Simulation summary

r2SCAN ΔSCF on r2SCAN+rVV10 geometries gives a surface Mo atom (bonded to 10 Mo, and to N of the adsorbate; 0.1 Å above the adsorbate-free surface's top heavy atom; one of 3 alike) beside reacted Ta(NMe2)5 (split into C8H24N4Ta (on Mo) and C2H6N (on Mo)) on uncovered (110) face of molybdenum (adsorbate coverage of 0.89 per nm²) (remark: its lab check passed, but had no case like this; other products may be lower) a core-level Mo 3d5/2 binding energy (from the Fermi level, calibrated to one measured line) of 227.72 eV, a core-level Mo 3d5/2 binding-energy shift (relative to the substrate's own line) of -0.17 eV, an initial-state part of the Mo 3d5/2 shift (relative to the substrate's own line) of -0.06 eV and a final-state (screening) part of the Mo 3d5/2 shift (relative to the substrate's own line) of -0.11 eV.